Task: estimate the HSE06-D3(BJ)//r²SCAN+rVV10 with a CCSD(T) cluster correction result for the reaction H(g) + CH3* → CH4(g) (abstraction by a radical) at a surface Si atom on 4H-polytype SiC(11-20) otherwise covered by H (adjacent C-H group, surface supercell of 1.07 nm²) (remark: r2SCAN+rVV10 missed its lab check on barriers).
Answer: energy barrier measured from the adsorbed state 1.10 eV, relative energy of the transition state (zero = separated reactants) 1.09 eV, barrier for the back reaction of the adsorbed products 2.11 eV and max(Ej − Ei) over all states i and later states j of the reaction path, including the desorbed state 1.10 eV

Task: estimate the r²SCAN+rVV10 result for one Ne atom in Al₂SiO₅ in the amorphous state (at rest in the lowest-energy site of one cell, centered 2.59 Å from the nearest atom of the pristine glass, shortest contact Ne–O 2.64 Å) (remark: a learned potential made the glass).
Answer: net charge on the Ne atom by Bader partitioning -0.03 e, largest shift in position of a host atom 0.05 Å and E_strain (glass) 0.01 eV

Task: estimate the r2SCAN result for P4̅m2 InAlP₂ with Ge at 1.4×10²¹ cm⁻³ on 6.25% of P sites (ordered alloy, periodic dopants in charge state q = 0, undoped lattice parameters from r2SCAN, w/o SOC) (remark: not checked against measurements).
Answer: minority-spin VB edge shift (doped − undoped), lowest split level -0.567 eV, host VBM character of the lowest VBM-derived minority-spin level 8 %, energy shift on doping of the second-lowest component of the split valence band maximum in the minority-spin channel -0.354 eV, spectral weight of the 2nd-lowest sublevel of the split VB edge for minority spin 16 %, shift on doping of the third-lowest level into which the valence band edge splits, minority spin 0.254 eV and relative spectral weight of the third-lowest level of the split VB edge, minority spin 41 %

Task: estimate the r²SCAN+rVV10//rev-vdW-DF2 result for Al(CH₃)I₂ adsorbed on the ZrAl₃(110) surface, D0₂₃ structure, Al-terminated (remark: the same calculation in rev-vdW-DF2 missed its lab check; some starts fell apart, so it may be short-lived).
Answer: binding energy to the surface (negative if bound) -2.08 eV and formation energy ΔEf with respect to solid aluminum and gaseous CH₄, HI and H₂ -3.41 eV

Task: estimate the r²SCAN ΔSCF on r²SCAN+rVV10 geometries result for a C atom (in C10H24N3W; bonded to 3 H and C; one of 6 alike) of reacted W(NtBu)2(NMe2)2 (split into C10H24N3W (on Al and N) and C2H6N (on Al)) on clean AlN(10-10) slab (adsorbate coverage of 0.59 per nm²) (remark: its lab check passed, but had no case like this; other products may be lower).
Answer: binding energy Eb of the carbon 1s level with respect to the vacuum level of the surface without adsorbates (calibrated to one measured line) 290.00 eV

Q: What does RPBE//r²SCAN+rVV10 give for the etch step COF2(g) → COF (on 1 O and 1 Zr) + F (on 2 Zr), with the surface's Zr-O and Zr-O formed, and Zr-O parted (COF2 breaking its C-F bond) on bare m-ZrO₂(001) surface (surface area of 1.07 nm² per cell) (remark: not checked against measurements; the surface is metastable, as it has a lower form)?
A: The ΔE_ads before reaction (negative if bound) is 0.14 eV and the product energy with respect to the separated reactants is -2.27 eV.

Q: What does HSE06 ΔSCF on r²SCAN+rVV10 geometries give for a C atom (bonded to 3 H and N; one of 8 alike) of intact adsorbed Zr(NMe2)4 on bare (0001) surface of α-Al₂O₃ (adsorbate coverage of 0.73 per nm²) (remark: not checked against measurements)?
A: The C 1s core-level binding-energy shift relative to C bonded to 3 H and N in gaseous Zr(NMe2)4, averaged over 8 such atoms is -0.28 eV.

Q: What does r2SCAN give for a Zn atom (bonded to 4 O; 3.95 Å from the defect) at an O vacancy holding two H (charge +2; as one H on metal and a hydroxyl; the missing O was bonded to 2 In and 2 Zn; nearest metals Zn at 2.2 Å, In at 2.2 Å, Zn at 2.3 Å, In at 2.6 Å and In at 2.9 Å) in amorphous indium zinc oxide with an atomic In:Zn ratio of 2:1 (remark: such values missed their lab check; a learned potential made the glass; includes a lasting rearrangement of the glass)?
A: The ⁶⁷Zn quadrupole coupling C_Q (eQV_zz/h) is 18.9 MHz and the ηQ is 0.79.

Q: What does LAK on r²SCAN geometries give for a metal with a share of the trapped electrons at interstitial H (charge -1; with two electrons trapped on metals) in amorphous multicomponent oxide with In, Ga and Zn cations in a mole ratio of 3:1:2 (remark: such values missed their lab check, which had only other elements; a learned potential made the glass; most sites may ionize in a larger cell; some sites aren't minima in HSE06; most sites include a lasting rearrangement of the glass; most sites are probably less stable than at charge +1)?
A: The unsigned ¹¹⁵In QCC (C_Q), avg. of the 8 sites with In–O CN of 5 is 204 MHz.

Task: estimate the r²SCAN+rVV10 result for a lone Zn adatom at a square-microfaceted A step on Rh(111) (remark: the slab's magnetism may be an artefact).
Answer: total-energy difference, adatom at the base of the step minus adatom on the terrace -0.935 eV

Q: What does rev-vdW-DF2 give for RhCl(CO)₂* → Rh(CO)₂* + Cl* on the Si-terminated MnP-type RhSi(011) surface (b < a < c setting) with 12.6 Si nm⁻² preadsorbed (in-plane cell area 1.58 nm²) (remark: this method missed its lab check on clean surfaces' barriers; the saddle has no imaginary mode on a rigid slab; the search may have missed a lower arrangement of the layer; the saddle is mainly another motion than the bond's breaking)?
A: The transition-state energy relative to the gas-phase reactant is -2.91 eV and the transition-state energy relative to that on the clean surface, both referenced to the gas phase is 0.44 eV.

Task: estimate the r²SCAN+rVV10 result for the reaction GeH3SiH3(g) → GeH2SiH3* + H* (dissociative adsorption) at the two atoms of one dimer (bare Ge and bare Ge) on clean Ge(001)-(2×1) (A = 2.56 nm² per surface cell).
Answer: R(Ge-Ge) in the transition-state geometry, new bond 2.93 Å, d(H–Ge) at the TS (bond formed) 1.66 Å, TS bond length of the Ge–H bond that is cleaved 1.87 Å and lower bound on the imaginary frequency of the transition state 245 cm^-1

Q: What does HSE06 on r²SCAN geometries give for ZnSe (F-43m) with I on 6.25% of the Se sites (1.4×10²¹ cm⁻³) (periodic array of neutral dopants, at the undoped r2SCAN lattice, no spin-orbit coupling) (remark: not checked against measurements)?
A: The no. of mobile electrons per dopant atom is 1 and the calculated EC − EV of the undoped host is 2.377 eV.

Task: estimate the HSE06 ΔSCF on r²SCAN geometries result for an In_As center in CuAu-I ordered In₀.₅Ga₀.₅As (In and Ga in alternate (001) planes (the real alloy is mostly random), charge +2, atom: Ga with 3 As at 2.43 to 2.49 Å and 1 In at 2.57 Å, 2.6 Å from the defect) (remark: such values missed their lab check, which had only other elements; the ground state's spin is unsure; one k-point can split like atoms by about 0.3 eV).
Answer: ΔBE(Ga 2p) vs. defect-free bulk -0.05 eV

Task: estimate the LC-ωPBE-D3(BJ)/SMD//B3LYP-D4 result for the aqueous cleavage of the Si-O bond of Si(OSiH3)(OH)2-OSiH3 (a cluster model of SiO2) by F⁻ (4 further explicit waters, etchant at 1 mol/L, associative path) (remark: this method missed its lab check).
Answer: G_rel of the reactant complex (RC) at 25 °C, with the infinitely separated reactants set to zero 14.0 kJ mol⁻¹, ΔG‡(TS1) vs. separated reactants (Si–F formation, 25 °C) 45.6 kJ mol⁻¹, ΔGIM relative to the sum of the isolated reactants (adduct intermediate, T = 25 °C) 30.6 kJ mol⁻¹, Gibbs free energy change ΔG on going from the separated reactants to the second TS (Si–O scission) at 25 °C 69.7 kJ mol⁻¹ and Gibbs energy ΔG of the post-reactive complex relative to the reactants at infinite separation (25 °C) 34.7 kJ mol⁻¹

Task: estimate the PBEsol (partly with r²SCAN force constants) + T-matrix result for a F_C center in cubic diamond (carbon) (charge state +1) (remark: not checked against measurements; from a small supercell, whose images affect the defect strongly).
Answer: lowest frequency of resonant phonon scattering, identified from phase shifts, sharp or broad 6.6 THz